Computed values

When the point defect Zr_Lu in scheelite-type LuVO4 is calculated with r²SCAN with HSE06 band edges (remark: further charges may be stable), the N_unpaired (q = +1) is 0.00 and the N_unpaired (q = 0) is 1.
When Ta vacancy in Ta3N5 (Cmcm) (site 4c at 0 0.2 0.25) is calculated with r²SCAN with HSE06 band edges, the N_unpaired (q = +1) is 0.00, the N_unpaired (q = 0) is 1 and the N_unpaired (q = -5) is 0.00.
When the point defect F_Se in Ba2AsSe3Br (Pnma) (site 8d at 0.21 0.0 0.42) is calculated with r²SCAN+rVV10 with HSE06 band edges, the N_unpaired (q = +1) is 0.00, the N_unpaired (q = 0) is 1 and the N_unpaired (q = -1) is 0.00.
When the point defect V_Zr in ordered Hf0.75Zr0.25O2 (P1) is calculated with r²SCAN with HSE06 band edges, the N_unpaired (q = -4) is 0.00.
We ran r²SCAN with HSE06 band edges on the point defect Cl_O in gallium niobium oxide GaNbO4 (C2/m) (site 4i at 0.14 0 0.02) (remark: further charges may be stable) and found that its N_unpaired (q = +1) is 0.00 and its N_unpaired (q = 0) is 1.
We ran r²SCAN with HSE06 band edges on the point defect Li_Sr in Ruddlesden-Popper Sr2TiO4 and found that its N_unpaired (q = +1) is 0.00, its N_unpaired (q = 0) is 1 and its N_unpaired (q = -1) is 0.00.
We ran r²SCAN+rVV10 with HSE06 band edges on the point defect N_S in Mg4TeSe2S (P-4m2) (remark: further charges may be stable) and found that its N_unpaired (q = 0) is 1 and its N_unpaired (q = -1) is 0.00.
We ran r²SCAN with HSE06 band edges on the point defect V_As in Cu6Hg3As4S12 (R3) (site 9b at 0.17 0.12 0.99) (remark: further charges may be stable) and found that its N_unpaired (q = +1) is 0.00, its N_unpaired (q = -1) is 0.00 and its N_unpaired (q = -2) is 1.
When the point defect O_F in Pb2(SO4)F2 (C2/c) is calculated with r²SCAN with HSE06 band edges, the N_unpaired (q = +1) is 0.00, the N_unpaired (q = 0) is 1 and the N_unpaired (q = -1) is 0.00.
We ran r²SCAN with HSE06 band edges on the point defect Sb_Ge in MgGeAs2 (I-42d) and found that its N_unpaired (q = +1) is 0.00 and its N_unpaired (q = 0) is 1.
When the point defect Mo_i in copper molybdenum sulfide Cu2MoS4 (P-42m) is calculated with r²SCAN+rVV10 with HSE06 band edges, the N_unpaired (q = +2) is 2.
We ran r²SCAN with HSE06 band edges on S on O's site in K3(SeO4)F (I4/mcm) (remark: further charges may be stable) and found that its N_unpaired (q = +2) is 0.00, its N_unpaired (q = +1) is 1 and its N_unpaired (q = 0) is 0.00.
We ran r²SCAN with HSE06 band edges on Hg on Cu's site in Cu2HgO4 (I41/a) and found that its N_unpaired (q = +1) is 0.00 and its N_unpaired (q = 0) is 1.
We ran r²SCAN with HSE06 band edges on the point defect N_Ge in zinc-blende Ge0.5Si0.5 (F-43m) and found that its N_unpaired (q = 0) is 1 and its N_unpaired (q = -1) is 0.00.
We ran r²SCAN with HSE06 band edges on the point defect N_O in thortveitite-type Y2Si2O7 (site 2c at 0 0 0.5) and found that its N_unpaired (q = +1) is 2, its N_unpaired (q = 0) is 1 and its N_unpaired (q = -1) is 0.00.
We ran r²SCAN+rVV10 with HSE06 band edges on the point defect I_Se in rubidium silver selenide RbAgSe4 (P2_12_12_1) (site 4a at 0.19 0.86 0.1) and found that its N_unpaired (q = +1) is 0.00, its N_unpaired (q = 0) is 1 and its N_unpaired (q = -1) is 0.00.
We ran r²SCAN with HSE06 band edges on the point defect Pb_Bi in BiB2O4F (P3_2) and found that its N_unpaired (q = +1) is 0.00, its N_unpaired (q = 0) is 1 and its N_unpaired (q = -1) is 0.00.
When the point defect Hf_La in lanthanum silver oxide La3AgO6 (P2/m) (site 2n at 0.39 0.5 0.23) is calculated with r²SCAN with HSE06 band edges (remark: further charges may be stable), the N_unpaired (q = +1) is 0.00 and the N_unpaired (q = 0) is 1.
When N on O's site in BaCa2MgSi2O8 (P-3) (site 6g at 0.12 0.35 0.68) is calculated with r²SCAN with HSE06 band edges, the N_unpaired (q = +1) is 2, the N_unpaired (q = 0) is 1 and the N_unpaired (q = -1) is 0.00.
We ran r²SCAN with HSE06 band edges on the point defect Ca_Y in Y2(CN2)3 (R-3c) (remark: further charges may be stable) and found that its N_unpaired (q = 0) is 1 and its N_unpaired (q = -1) is 0.00.
We ran r²SCAN with HSE06 band edges on O on F's site in BaWTeO5F2 (P21/c) (site 4e at 0.42 0.03 0.6) and found that its N_unpaired (q = +1) is 0.00, its N_unpaired (q = 0) is 1 and its N_unpaired (q = -1) is 0.00.
We ran r²SCAN+rVV10 with HSE06 band edges on Mg on Sn's site in MgSnAsP (I212121) (remark: further charges may be stable) and found that its N_unpaired (q = -1) is 1 and its N_unpaired (q = -2) is 0.00.
We ran r²SCAN with HSE06 band edges on the point defect In_Cd in ordered Cd0.25Zn0.75S (P-43m) (remark: further charges may be stable) and found that its N_unpaired (q = +1) is 0.00 and its N_unpaired (q = 0) is 1.
When N on O's site in BaCaO2 (Pnma) (site 4c at 0.22 0.25 0.48) is calculated with r²SCAN with HSE06 band edges, the N_unpaired (q = +3) is 2, the N_unpaired (q = +2) is 1, the N_unpaired (q = +1) is 0.00, the N_unpaired (q = 0) is 1 and the N_unpaired (q = -1) is 0.00.